Relaxed structures from a DFT study of the etch step (*O)2SiCl2 + HCl(g) + H2O(g) → (*O)SiCl3 + *OH + H2O(g) (HCl breaking the Si-O back bond, with H2O as the proton's relay; once the site has reacted with 1 HCl) on α-cristobalite SiO2(101) with 4.9 single silanols per nm²

They can include metastable forms, forms that only their symmetry keeps from distorting, and reference structures, such as a clean host or a free molecule. Many lattices were held, and may come from another functional. Learned potentials proposed many of the starting structures, and made any amorphous part.

A slab (3 Cl, 17 H, 63 O and 32 Si atoms), relaxed in r2SCAN+rVV10 with the first 40 atoms held:
115
Lattice="12.8567 0 0 -2.0524 12.6918 0 0 0 25" pbc="T T F"
H 7.08 2.814 6
H 3.353 5.987 6
H -0.375 9.16 6
H 8.755 12.333 6
H 1.73 0.184 6.474
H 10.859 3.357 6.474
H 7.132 6.53 6.474
H 3.405 9.703 6.474
O 5.86 1.102 7.332
O 2.133 4.275 7.332
O 11.262 7.448 7.332
O 7.535 10.621 7.332
Si 6.589 2.542 7.355
Si 2.862 5.715 7.355
Si -0.866 8.888 7.355
Si 8.264 12.061 7.355
Si 2.254 0.295 7.843
O 9.267 0.518 7.774
Si 11.383 3.467 7.843
O 5.539 3.691 7.774
Si 7.656 6.64 7.843
O 1.812 6.864 7.774
Si 3.929 9.813 7.843
O 10.941 10.037 7.774
O 0 2.816 7.898
O 9.129 5.989 7.898
O 5.402 9.162 7.898
O 1.675 12.335 7.898
Si 5.232 0.017 8.345
O 2.383 1.84 8.29
Si 1.505 3.19 8.345
O 11.512 5.013 8.29
Si 10.634 6.363 8.345
O 7.785 8.186 8.29
Si 6.907 9.536 8.345
O 4.058 11.358 8.29
O 7.806 2.577 8.414
O 4.078 5.75 8.414
O 0.351 8.923 8.414
O 9.481 12.096 8.414
Si 10.777 11.238 8.848
Si 9.105 1.718 8.857
O 10.408 2.674 8.865
Si 5.379 4.89 8.855
O 6.68 5.847 8.864
Si 1.651 8.066 8.851
O 2.956 9.022 8.873
O -0.773 12.189 8.867
O 5.233 0.632 9.834
O 1.555 3.865 9.809
O 10.671 7.031 9.812
O 6.905 10.167 9.829
O 5.194 4.3 10.349
O 10.542 10.657 10.335
O 8.94 1.154 10.371
O 1.452 7.495 10.351
O 0.191 2.154 11.214
O 9.172 5.406 11.202
O 5.591 8.355 11.249
Si 4.56 0.412 11.283
Si 0.912 3.603 11.259
Si 9.989 6.803 11.251
Si 6.225 9.85 11.258
O 1.735 11.668 11.285
O 5.023 10.913 11.549
O 3.487 1.59 11.573
O -0.143 4.78 11.599
O 8.99 8.023 11.589
H 4.193 10.492 11.808
Si 9.515 1.429 11.857
Si 5.702 4.443 11.882
Si 1.949 7.677 11.882
Si 11.06 10.843 11.855
O -0.346 10.142 12.016
O 10.974 0.786 12.076
O 7.196 3.862 12.072
O 3.419 7.054 12.084
O 9.642 3.006 12.183
O -1.587 12.401 12.228
H 6.496 0.038 12.276
Si 12.529 1.112 12.348
Si 8.717 4.327 12.327
O 5.783 5.986 12.336
O 2.069 9.249 12.284
O 5.671 0.518 12.448
O 2.072 3.655 12.389
O 11.153 6.779 12.377
Si 4.972 7.376 12.394
O 7.397 10.001 12.364
Si 1.167 10.598 12.355
Si 3.346 2.715 12.732
Si -0.387 5.91 12.736
Si 8.715 9.137 12.737
O 4.677 3.622 12.824
O 0.89 6.903 12.834
O 9.994 10.129 12.843
O 8.499 0.7 12.902
O -0.083 1.787 13.81
O 8.915 5.002 13.798
O 5.087 8.081 13.847
O 1.298 11.31 13.814
H 0.835 1.759 14.128
O 8.36 8.405 14.146
O 2.96 2.009 14.151
H 9.812 4.95 14.16
O -0.747 5.195 14.156
H 5.974 8.264 14.185
H -0.348 4.335 14.334
H 8.7 7.513 14.286
H 3.459 1.217 14.386
Si 8.278 0.554 14.494
H 1.253 10.752 14.595
Cl 5.306 11.487 14.878
Cl 7.139 2.08 15.175
Cl 10.066 0.597 15.443

A slab (3 Cl, 17 H, 63 O and 32 Si atoms), relaxed in r2SCAN+rVV10 with the first 40 atoms held:
115
Lattice="12.8567 0 0 -2.0524 12.6918 0 0 0 25" pbc="T T F"
H 7.08 2.814 6
H 3.353 5.987 6
H -0.375 9.16 6
H 8.755 12.333 6
H 1.73 0.184 6.474
H 10.859 3.357 6.474
H 7.132 6.53 6.474
H 3.405 9.703 6.474
O 5.86 1.102 7.332
O 2.133 4.275 7.332
O 11.262 7.448 7.332
O 7.535 10.621 7.332
Si 6.589 2.542 7.355
Si 2.862 5.715 7.355
Si -0.866 8.888 7.355
Si 8.264 12.061 7.355
Si 2.254 0.295 7.843
O 9.267 0.518 7.774
Si 11.383 3.467 7.843
O 5.539 3.691 7.774
Si 7.656 6.64 7.843
O 1.812 6.864 7.774
Si 3.929 9.813 7.843
O 10.941 10.037 7.774
O 0 2.816 7.898
O 9.129 5.989 7.898
O 5.402 9.162 7.898
O 1.675 12.335 7.898
Si 5.232 0.017 8.345
O 2.383 1.84 8.29
Si 1.505 3.19 8.345
O 11.512 5.013 8.29
Si 10.634 6.363 8.345
O 7.785 8.186 8.29
Si 6.907 9.536 8.345
O 4.058 11.358 8.29
O 7.806 2.577 8.414
O 4.078 5.75 8.414
O 0.351 8.923 8.414
O 9.481 12.096 8.414
Si 9.105 1.719 8.852
O 10.408 2.671 8.87
Si 5.378 4.893 8.851
O 6.679 5.85 8.862
Si 1.651 8.064 8.853
O 2.954 9.021 8.864
Si 10.779 11.237 8.853
O -0.776 12.193 8.862
O 1.54 3.88 9.801
O 10.659 7.053 9.803
O 6.955 10.153 9.829
O 5.253 0.612 9.851
O 5.202 4.298 10.341
O 1.459 7.481 10.347
O 10.553 10.675 10.348
O 8.911 1.129 10.365
H 5.491 12.035 10.848
O 0.111 2.236 11.215
Si 0.869 3.667 11.246
O 9.079 5.529 11.206
Si 9.951 6.891 11.238
O 1.569 11.737 11.2
Si 4.487 0.42 11.27
O 5.382 8.627 11.344
Si 6.216 10.004 11.258
O 5.204 11.279 11.383
O 3.537 1.704 11.542
O -0.166 4.866 11.563
O 8.988 8.144 11.557
Si 9.471 1.515 11.848
Si 5.673 4.564 11.87
Si 1.91 7.734 11.885
Si 11.024 10.915 11.88
O 9.604 3.106 12.04
O 10.912 0.861 12.119
O 7.151 3.972 12.142
O -0.402 10.219 12.129
O 5.766 6.145 12.175
O 3.368 7.112 12.169
O 2.018 9.315 12.199
O -1.64 12.488 12.198
Si 8.689 4.416 12.318
Si 1.134 10.659 12.341
Si 12.475 1.19 12.355
O 2.028 3.708 12.374
O 11.102 6.838 12.374
Si 4.913 7.498 12.423
O 7.353 10.062 12.402
H 4.17 12.391 12.412
O 5.528 0.377 12.512
Si 3.337 2.814 12.71
Si -0.429 5.977 12.718
Si 8.687 9.213 12.743
O 4.623 3.787 12.825
O 0.834 6.979 12.833
O 8.417 0.881 12.907
O 9.933 10.238 12.863
O -0.12 1.855 13.817
O 8.971 5.002 13.808
O 1.307 11.312 13.822
O 5.112 8.05 13.929
H 0.797 1.819 14.133
O 2.96 2.093 14.123
H 9.895 4.991 14.103
O -0.806 5.231 14.119
O 8.338 8.445 14.133
H 6.017 8.215 14.228
H 2.209 11.367 14.154
H -0.374 4.391 14.314
H 8.779 7.611 14.325
H 3.467 1.311 14.368
Si 8.141 0.704 14.483
Cl 5.283 11.561 14.816
Cl 6.866 2.126 15.14
Cl 9.882 0.85 15.503

A slab (3 Cl, 17 H, 63 O and 32 Si atoms), relaxed in r2SCAN+rVV10 with the first 40 atoms held:
115
Lattice="12.8567 0 0 -2.0524 12.6918 0 0 0 25" pbc="T T F"
H 7.08 2.814 6
H 3.353 5.987 6
H -0.375 9.16 6
H 8.755 12.333 6
H 1.73 0.184 6.474
H 10.859 3.357 6.474
H 7.132 6.53 6.474
H 3.405 9.703 6.474
O 5.86 1.102 7.332
O 2.133 4.275 7.332
O 11.262 7.448 7.332
O 7.535 10.621 7.332
Si 6.589 2.542 7.355
Si 2.862 5.715 7.355
Si -0.866 8.888 7.355
Si 8.264 12.061 7.355
Si 2.254 0.295 7.843
O 9.267 0.518 7.774
Si 11.383 3.467 7.843
O 5.539 3.691 7.774
Si 7.656 6.64 7.843
O 1.812 6.864 7.774
Si 3.929 9.813 7.843
O 10.941 10.037 7.774
O 0 2.816 7.898
O 9.129 5.989 7.898
O 5.402 9.162 7.898
O 1.675 12.335 7.898
Si 5.232 0.017 8.345
O 2.383 1.84 8.29
Si 1.505 3.19 8.345
O 11.512 5.013 8.29
Si 10.634 6.363 8.345
O 7.785 8.186 8.29
Si 6.907 9.536 8.345
O 4.058 11.358 8.29
O 7.806 2.577 8.414
O 4.078 5.75 8.414
O 0.351 8.923 8.414
O 9.481 12.096 8.414
Si 5.38 4.894 8.847
Si 9.104 1.718 8.852
O 10.408 2.669 8.87
O 6.679 5.851 8.862
Si 1.651 8.065 8.857
O 2.954 9.021 8.863
Si 10.776 11.237 8.851
O -0.776 12.19 8.864
O 5.264 0.609 9.85
O 1.547 3.853 9.818
O 10.667 7.054 9.802
O 6.952 10.159 9.826
O 5.212 4.295 10.335
O 10.518 10.68 10.342
O 8.903 1.127 10.363
O 1.464 7.495 10.357
H 5.483 12.053 10.897
O 0.106 2.201 11.223
O 9.105 5.511 11.198
Si 9.967 6.879 11.238
O 1.587 11.747 11.232
Si 4.506 0.428 11.271
Si 0.88 3.623 11.265
O 5.389 8.634 11.343
Si 6.222 10.012 11.26
O 5.206 11.278 11.408
O 3.551 1.717 11.516
O -0.143 4.83 11.588
O 8.995 8.121 11.566
Si 9.473 1.502 11.843
Si 5.7 4.578 11.855
Si 1.917 7.738 11.899
Si 11.031 10.882 11.864
O 9.628 3.092 12.036
O -0.393 10.173 12.028
O 10.906 0.819 12.095
O 7.171 3.972 12.132
O 5.789 6.157 12.152
O 3.38 7.116 12.167
O -1.628 12.453 12.218
Si 12.465 1.146 12.35
Si 8.713 4.403 12.312
O 2.008 9.309 12.251
Si 1.12 10.655 12.35
O 2.021 3.623 12.418
O 11.123 6.82 12.368
Si 4.926 7.503 12.419
O 7.372 10.059 12.394
O 5.537 0.422 12.518
H 4.123 12.379 12.498
Si 3.388 2.804 12.708
Si -0.412 5.958 12.725
Si 8.695 9.199 12.744
O 4.643 3.815 12.816
O 0.853 6.954 12.839
O 8.418 0.893 12.914
O 9.956 10.205 12.866
O -0.166 1.811 13.82
O 8.991 4.986 13.803
O 1.25 11.261 13.844
O 5.137 8.032 13.93
H 1.348 12.212 13.954
O 3.179 2.031 14.134
H 9.916 4.98 14.098
O -0.802 5.227 14.132
O 8.332 8.439 14.135
H 0.693 1.663 14.235
H 6.043 8.201 14.221
H -0.366 4.392 14.336
H 8.781 7.611 14.34
Si 8.133 0.742 14.49
H 3.962 1.973 14.692
Cl 5.296 11.61 14.859
Cl 6.84 2.178 15.113
Cl 9.862 0.965 15.518

A slab (3 Cl, 17 H, 63 O and 32 Si atoms), relaxed in r2SCAN+rVV10 with the first 40 atoms held:
115
Lattice="12.8567 0 0 -2.0524 12.6918 0 0 0 25" pbc="T T F"
H 7.08 2.814 6
H 3.353 5.987 6
H -0.375 9.16 6
H 8.755 12.333 6
H 1.73 0.184 6.474
H 10.859 3.357 6.474
H 7.132 6.53 6.474
H 3.405 9.703 6.474
O 5.86 1.102 7.332
O 2.133 4.275 7.332
O 11.262 7.448 7.332
O 7.535 10.621 7.332
Si 6.589 2.542 7.355
Si 2.862 5.715 7.355
Si -0.866 8.888 7.355
Si 8.264 12.061 7.355
Si 2.254 0.294 7.843
O 9.266 0.518 7.774
Si 11.383 3.467 7.843
O 5.539 3.691 7.774
Si 7.656 6.64 7.843
O 1.812 6.864 7.774
Si 3.929 9.813 7.843
O 10.942 10.037 7.774
O 0 2.816 7.898
O 9.129 5.989 7.898
O 5.402 9.162 7.898
O 1.675 12.335 7.898
Si 5.232 0.017 8.345
O 2.383 1.84 8.29
Si 1.505 3.19 8.345
O 11.512 5.013 8.29
Si 10.634 6.363 8.345
O 7.785 8.186 8.29
Si 6.907 9.536 8.345
O 4.058 11.358 8.29
O 7.806 2.577 8.414
O 4.078 5.75 8.414
O 0.351 8.923 8.414
O 9.48 12.096 8.414
Si 10.776 11.237 8.849
Si 9.105 1.718 8.854
O 10.409 2.67 8.87
Si 5.379 4.893 8.852
O 6.679 5.851 8.862
Si 1.651 8.066 8.855
O 2.954 9.022 8.865
O -0.775 12.19 8.865
O 5.26 0.607 9.85
O 1.547 3.879 9.803
O 10.664 7.052 9.803
O 6.948 10.157 9.828
O 5.206 4.299 10.342
O 10.528 10.669 10.338
O 8.918 1.129 10.368
O 1.46 7.501 10.357
H 5.463 12.046 10.918
O 0.138 2.221 11.216
O 9.092 5.516 11.202
Si 9.958 6.881 11.237
Si 4.511 0.451 11.28
Si 0.884 3.658 11.251
Si 6.218 10.008 11.262
O 1.598 11.762 11.262
O 5.399 8.622 11.351
O 5.189 11.261 11.413
O 3.546 1.734 11.504
O -0.158 4.852 11.567
O 8.991 8.13 11.56
Si 9.489 1.507 11.848
Si 5.681 4.562 11.871
Si 1.914 7.734 11.897
Si 11.03 10.893 11.86
O 9.615 3.099 12.047
O 10.935 0.856 12.108
O 7.159 3.969 12.14
O -0.391 10.186 12.051
O 5.772 6.143 12.177
O 3.374 7.116 12.17
O -1.623 12.462 12.188
Si 12.499 1.17 12.349
Si 8.698 4.407 12.317
O 2.011 9.308 12.261
Si 1.127 10.657 12.348
O 2.035 3.704 12.388
O 11.111 6.829 12.372
Si 4.922 7.496 12.426
O 7.372 10.068 12.394
O 5.556 0.486 12.511
H 4.124 12.43 12.532
Si 3.351 2.811 12.704
Si -0.422 5.965 12.719
Si 8.695 9.206 12.74
O 4.631 3.791 12.83
O 0.841 6.967 12.84
O 8.452 0.864 12.916
O 9.957 10.213 12.863
O -0.09 1.819 13.816
O 8.977 5.002 13.805
O 1.287 11.363 13.809
O 5.118 8.04 13.936
H 0.833 1.79 14.119
O 2.997 2.045 14.099
H 9.901 4.986 14.101
O -0.801 5.228 14.124
O 8.339 8.442 14.132
H 6.022 8.218 14.229
H 3.518 1.258 14.302
H -0.359 4.396 14.333
H 8.754 7.59 14.308
Si 8.194 0.705 14.498
H 1.363 10.787 14.574
Cl 5.301 11.587 14.847
Cl 6.963 2.163 15.16
Cl 9.956 0.825 15.489

A slab (3 Cl, 17 H, 63 O and 32 Si atoms), relaxed in r2SCAN+rVV10 with the first 40 atoms held:
115
Lattice="12.8567 0 0 -2.0524 12.6918 0 0 0 25" pbc="T T F"
H 7.08 2.814 6
H 3.353 5.987 6
H -0.375 9.16 6
H 8.755 12.333 6
H 1.73 0.184 6.474
H 10.859 3.357 6.474
H 7.132 6.53 6.474
H 3.405 9.703 6.474
O 5.86 1.102 7.332
O 2.133 4.275 7.332
O 11.262 7.448 7.332
O 7.535 10.621 7.332
Si 6.589 2.542 7.355
Si 2.862 5.715 7.355
Si -0.866 8.888 7.355
Si 8.264 12.061 7.355
Si 2.254 0.295 7.843
O 9.267 0.518 7.774
Si 11.383 3.467 7.843
O 5.539 3.691 7.774
Si 7.656 6.64 7.843
O 1.812 6.864 7.774
Si 3.929 9.813 7.843
O 10.941 10.037 7.774
O 0 2.816 7.898
O 9.129 5.989 7.898
O 5.402 9.162 7.898
O 1.675 12.335 7.898
Si 5.232 0.017 8.345
O 2.383 1.84 8.29
Si 1.505 3.19 8.345
O 11.512 5.013 8.29
Si 10.634 6.363 8.345
O 7.785 8.186 8.29
Si 6.907 9.536 8.345
O 4.058 11.358 8.29
O 7.806 2.577 8.414
O 4.078 5.75 8.414
O 0.351 8.923 8.414
O 9.481 12.096 8.414
Si 9.112 1.725 8.836
Si 10.773 11.237 8.842
O 10.411 2.681 8.868
Si 5.377 4.893 8.853
O 6.683 5.843 8.866
Si 1.651 8.062 8.854
O 2.95 9.023 8.865
O -0.772 12.185 8.868
O 1.522 3.919 9.774
O 10.657 7.02 9.819
O 6.969 10.152 9.825
O 5.234 0.541 9.915
O 8.948 1.136 10.328
O 5.189 4.29 10.342
O 1.471 7.454 10.339
O 10.494 10.657 10.317
O 0.344 2.122 11.216
Si 0.926 3.632 11.232
O 9.253 5.331 11.23
Si 6.242 9.911 11.247
Si 10.003 6.766 11.268
O 5.538 8.455 11.256
Si 4.593 0.391 11.402
O 5.102 11.024 11.484
O 1.767 11.68 11.533
O -0.203 4.719 11.618
O 8.973 7.959 11.626
O 3.584 1.635 11.671
H 5.437 11.913 11.682
Si 9.592 1.335 11.795
O -0.335 10.068 11.848
Si 11.086 10.799 11.812
Si 5.737 4.492 11.856
Si 1.976 7.623 11.871
O 11.085 0.762 11.953
O 7.21 3.859 12.031
O 3.454 7.012 12.078
O 9.606 2.888 12.213
O 5.861 6.049 12.232
O -1.513 12.349 12.206
Si 12.626 1.071 12.311
O 2.143 3.8 12.274
Si 8.743 4.252 12.333
O 2.071 9.182 12.274
O 11.175 6.78 12.384
Si 4.992 7.407 12.372
O 7.426 10.01 12.366
Si 1.123 10.478 12.415
O 5.7 0.496 12.636
O 8.652 0.39 12.74
Si 3.361 2.85 12.734
Si -0.385 5.882 12.742
Si 8.732 9.122 12.734
O 0.93 6.815 12.811
O 10.029 10.092 12.817
O 4.726 3.705 12.851
H 7.064 12.388 13.223
O -0.082 1.722 13.792
O 8.925 4.889 13.821
O 5.143 8.021 13.862
O 0.881 10.89 13.957
H 0.831 1.799 14.118
Si 6.223 0.396 14.152
O 2.812 2.309 14.166
H 9.832 4.885 14.162
O -0.766 5.202 14.174
H 6.045 8.156 14.184
O 8.355 8.453 14.171
H -0.293 4.403 14.43
H 8.803 7.637 14.418
H 1.615 11.098 14.541
Cl 5.113 11.357 14.62
H 3.365 1.716 14.694
Cl 7.175 2.057 14.781
Cl 4.64 0.276 15.511

A slab (3 Cl, 19 H, 64 O and 32 Si atoms), relaxed in r2SCAN+rVV10 with the first 40 atoms held:
118
Lattice="12.8567 0 0 -2.0524 12.6918 0 0 0 25" pbc="T T F"
H 7.08 2.814 6
H 3.353 5.987 6
H -0.375 9.16 6
H 8.755 12.333 6
H 1.73 0.184 6.474
H 10.859 3.357 6.474
H 7.132 6.53 6.474
H 3.405 9.703 6.474
O 5.86 1.102 7.332
O 2.133 4.275 7.332
O 11.262 7.448 7.332
O 7.535 10.621 7.332
Si 6.589 2.542 7.355
Si 2.862 5.715 7.355
Si -0.866 8.888 7.355
Si 8.264 12.061 7.355
Si 2.254 0.295 7.843
O 9.267 0.518 7.774
Si 11.383 3.467 7.843
O 5.539 3.691 7.774
Si 7.656 6.64 7.843
O 1.812 6.864 7.774
Si 3.929 9.813 7.843
O 10.941 10.037 7.774
O 0 2.816 7.898
O 9.129 5.989 7.898
O 5.402 9.162 7.898
O 1.675 12.335 7.898
Si 5.232 0.017 8.345
O 2.383 1.84 8.29
Si 1.505 3.19 8.345
O 11.512 5.013 8.29
Si 10.634 6.363 8.345
O 7.785 8.186 8.29
Si 6.907 9.536 8.345
O 4.058 11.358 8.29
O 7.806 2.577 8.414
O 4.078 5.75 8.414
O 0.351 8.923 8.414
O 9.481 12.096 8.414
Si 5.372 4.892 8.85
Si 10.779 11.234 8.849
Si 9.106 1.725 8.851
O 10.414 2.667 8.873
O 6.68 5.84 8.865
Si 1.652 8.067 8.854
O 2.952 9.028 8.861
O -0.774 12.192 8.866
O 5.312 0.619 9.848
O 1.496 3.839 9.82
O 10.676 7.008 9.823
O 6.964 10.151 9.826
O 5.117 4.289 10.323
O 10.568 10.636 10.331
O 8.891 1.172 10.369
O 1.478 7.517 10.357
H 5.246 11.8 10.718
O 9.112 5.422 11.181
Si 4.593 0.464 11.286
O 0.059 2.235 11.308
Si 0.843 3.661 11.282
Si 9.975 6.795 11.261
O 5.515 8.505 11.334
Si 6.262 9.936 11.268
O 1.789 11.732 11.32
O 5.184 11.146 11.424
O 3.53 1.658 11.515
O -0.165 4.866 11.614
O 8.992 8.042 11.562
Si 5.636 4.482 11.844
Si 9.39 1.472 11.883
Si 1.947 7.727 11.897
Si 11.06 10.865 11.855
O 7.112 3.832 11.966
O 3.409 7.092 12.134
O -0.312 10.278 12.065
O 10.832 0.803 12.158
O 9.529 3.038 12.244
O 5.775 6.04 12.221
O -1.688 12.45 12.164
Si 8.6 4.376 12.309
O 2.074 9.295 12.288
O 5.719 0.633 12.442
Si 12.402 1.123 12.352
O 2.028 3.665 12.377
O 11.096 6.752 12.424
Si 4.961 7.426 12.422
O 7.422 10.023 12.392
Si 1.222 10.655 12.394
Si 3.311 2.746 12.709
Si 8.732 9.13 12.739
O 4.616 3.693 12.824
Si -0.389 5.964 12.806
O 0.857 6.996 12.824
O 10.011 10.129 12.84
O 8.368 0.751 12.92
Si 6.889 0.522 13.526
O 8.685 5.159 13.715
O 12.572 1.651 13.897
O 5.14 7.995 13.924
O 1.344 11.346 13.869
O 2.912 1.975 14.087
O 8.391 8.374 14.134
H 0.604 1.878 14.214
H 8.709 7.467 14.239
H 6.042 8.142 14.239
H 3.275 1.097 14.252
O -0.437 5.285 14.255
H 9.009 4.708 14.53
H 2.017 10.99 14.458
Cl 4.773 11.439 14.509
H 11.626 4.943 14.696
H 9.721 1.065 14.788
H 11.274 1.419 14.858
Cl 6.624 1.968 14.931
O 10.422 1.373 15.384
H 10.214 2.504 15.707
Cl 10.088 4.01 16.109

A slab (3 Cl, 19 H, 64 O and 32 Si atoms), relaxed in r2SCAN+rVV10 with the first 40 atoms held:
118
Lattice="12.8567 0 0 -2.0524 12.6918 0 0 0 25" pbc="T T F"
H 7.08 2.814 6
H 3.353 5.987 6
H -0.375 9.16 6
H 8.755 12.333 6
H 1.73 0.184 6.474
H 10.859 3.357 6.474
H 7.132 6.53 6.474
H 3.405 9.703 6.474
O 5.86 1.102 7.332
O 2.133 4.275 7.332
O 11.262 7.448 7.332
O 7.535 10.621 7.332
Si 6.589 2.542 7.355
Si 2.862 5.715 7.355
Si -0.866 8.888 7.355
Si 8.264 12.061 7.355
Si 2.254 0.295 7.843
O 9.267 0.518 7.774
Si 11.383 3.467 7.843
O 5.539 3.691 7.774
Si 7.656 6.64 7.843
O 1.812 6.864 7.774
Si 3.929 9.813 7.843
O 10.941 10.037 7.774
O 0 2.816 7.898
O 9.129 5.989 7.898
O 5.402 9.162 7.898
O 1.675 12.335 7.898
Si 5.232 0.017 8.345
O 2.383 1.84 8.29
Si 1.505 3.19 8.345
O 11.512 5.013 8.29
Si 10.634 6.363 8.345
O 7.785 8.186 8.29
Si 6.907 9.536 8.345
O 4.058 11.358 8.29
O 7.806 2.577 8.414
O 4.078 5.75 8.414
O 0.351 8.923 8.414
O 9.481 12.096 8.414
Si 9.102 1.721 8.834
Si 10.777 11.237 8.844
O 10.411 2.668 8.873
Si 5.377 4.892 8.853
O 6.684 5.842 8.864
Si 1.652 8.063 8.859
O 2.952 9.023 8.861
O -0.775 12.195 8.868
O 1.483 3.826 9.821
O 10.681 7.048 9.804
O 6.991 10.175 9.813
O 5.278 0.59 9.873
O 8.86 1.114 10.315
O 5.187 4.3 10.344
O 10.549 10.664 10.333
O 1.488 7.474 10.353
H 5.373 11.968 11.033
Si 0.918 3.692 11.318
O 9.25 5.458 11.27
Si 10.047 6.865 11.269
O 5.59 8.537 11.345
Si 6.306 9.978 11.262
Si 4.749 0.507 11.411
O 0.153 2.267 11.477
O 5.18 11.121 11.453
O -0.119 4.882 11.635
O 9.031 8.071 11.601
O 1.948 11.792 11.624
O 3.697 1.714 11.669
Si 9.419 1.414 11.801
Si 5.746 4.53 11.849
Si -1.711 10.867 11.822
Si 2.026 7.704 11.872
O -0.232 10.254 11.892
O 10.876 0.713 11.964
O 7.225 3.879 11.995
O 9.655 2.991 12.079
O 3.496 7.065 12.061
O 5.906 6.094 12.19
O 2.139 9.269 12.219
O -1.602 12.447 12.189
Si 12.399 1.064 12.331
O 2.162 3.778 12.33
Si 8.75 4.319 12.286
O 7.507 10.096 12.349
O 6.005 0.717 12.427
O 11.222 6.892 12.375
Si 5.029 7.441 12.401
Si 1.251 10.597 12.465
Si 8.796 9.208 12.733
Si 3.42 2.868 12.784
Si -0.324 6.021 12.781
O 10.117 10.147 12.847
O 8.433 0.764 12.863
O 4.748 3.795 12.884
O 0.985 6.954 12.86
Si 7.002 0.563 13.712
O 8.993 4.932 13.787
O 12.294 1.484 13.948
O 5.149 7.976 13.921
O 1.063 10.957 14.022
O 2.953 2.26 14.207
O -0.6 5.346 14.23
H 6.026 8.223 14.239
O 8.416 8.54 14.169
H 0.252 1.722 14.415
H 11.323 5.171 14.398
H 8.517 4.458 14.48
H 8.968 7.819 14.487
H 1.769 11.456 14.464
H 3.595 1.67 14.645
H 11.117 1.083 14.656
Cl 5.73 11.535 14.663
H 7.765 12.662 14.795
Cl 7.535 2.262 14.991
Cl 5.19 0.329 15.099
H 9.506 1.463 15.123
O 10.235 0.783 15.174

A slab (3 Cl, 19 H, 64 O and 32 Si atoms), relaxed in r2SCAN+rVV10 with the first 40 atoms held:
118
Lattice="12.8567 0 0 -2.0524 12.6918 0 0 0 25" pbc="T T F"
H 7.08 2.814 6
H 3.353 5.987 6
H -0.375 9.16 6
H 8.755 12.333 6
H 1.73 0.184 6.474
H 10.859 3.357 6.474
H 7.132 6.53 6.474
H 3.405 9.703 6.474
O 5.86 1.102 7.332
O 2.133 4.275 7.332
O 11.262 7.448 7.332
O 7.535 10.621 7.332
Si 6.589 2.542 7.355
Si 2.862 5.715 7.355
Si -0.866 8.888 7.355
Si 8.264 12.061 7.355
Si 2.254 0.295 7.843
O 9.267 0.518 7.774
Si 11.383 3.467 7.843
O 5.539 3.691 7.774
Si 7.656 6.64 7.843
O 1.812 6.864 7.774
Si 3.929 9.813 7.843
O 10.941 10.037 7.774
O 0 2.816 7.898
O 9.129 5.989 7.898
O 5.402 9.162 7.898
O 1.675 12.335 7.898
Si 5.232 0.017 8.345
O 2.383 1.84 8.29
Si 1.505 3.19 8.345
O 11.512 5.013 8.29
Si 10.634 6.363 8.345
O 7.785 8.186 8.29
Si 6.907 9.536 8.345
O 4.058 11.358 8.29
O 7.806 2.577 8.414
O 4.078 5.75 8.414
O 0.351 8.923 8.414
O 9.481 12.096 8.414
Si 9.101 1.72 8.839
Si 10.778 11.237 8.843
O 10.409 2.666 8.878
Si 5.374 4.892 8.855
O 6.684 5.839 8.865
Si 1.653 8.063 8.857
O 2.951 9.027 8.861
O -0.775 12.194 8.865
O 1.492 3.89 9.787
O 10.673 7.034 9.812
O 7.019 10.176 9.808
O 5.27 0.591 9.874
O 8.861 1.124 10.342
O 5.176 4.302 10.348
O 1.503 7.47 10.349
O 10.549 10.657 10.326
H 5.391 11.948 10.948
Si 0.949 3.714 11.287
O 9.272 5.44 11.303
Si 10.061 6.855 11.289
Si 6.343 9.983 11.26
Si 4.801 0.519 11.43
O 0.264 2.251 11.39
O 5.625 8.545 11.355
O 5.208 11.123 11.412
O 9.046 8.059 11.632
O 3.755 1.715 11.741
O -0.12 4.863 11.652
O 2.028 11.806 11.716
Si 9.52 1.408 11.786
Si 5.751 4.537 11.847
O -0.182 10.258 11.814
Si -1.67 10.866 11.799
O 10.988 0.771 11.908
Si 2.054 7.7 11.863
O 7.223 3.87 11.972
O 9.618 2.967 12.145
O 3.527 7.068 12.053
O 5.936 6.098 12.176
O 2.176 9.266 12.206
O -1.539 12.44 12.153
O 6.147 0.748 12.35
Si 12.518 1.096 12.33
O 2.219 3.845 12.258
Si 8.732 4.316 12.315
O 7.546 10.117 12.341
O 11.247 6.882 12.384
Si 5.059 7.442 12.399
Si 1.273 10.58 12.462
Si 8.835 9.228 12.743
Si 3.425 2.917 12.79
Si -0.295 6.018 12.79
O 10.182 10.129 12.835
O 8.627 0.568 12.923
O 4.766 3.821 12.912
O 1.015 6.952 12.85
H 9.308 0.208 13.625
Si 6.888 0.511 13.772
O 8.946 4.934 13.812
O 12.487 1.557 13.9
O 5.189 7.962 13.925
O 1.012 10.873 14.024
O 2.847 2.371 14.202
H 6.079 8.175 14.234
O 8.444 8.58 14.186
H 0.475 1.841 14.281
O -0.513 5.375 14.261
H 11.458 5.037 14.431
H 8.539 4.423 14.521
H 9.006 7.872 14.515
H 1.681 11.39 14.497
Cl 5.399 11.378 14.547
O 8.344 12.539 14.605
H 11.15 0.465 14.667
H 3.441 1.764 14.675
Cl 7.49 2.163 14.898
Cl 5.013 0.396 14.996
H 8.041 12.337 15.496
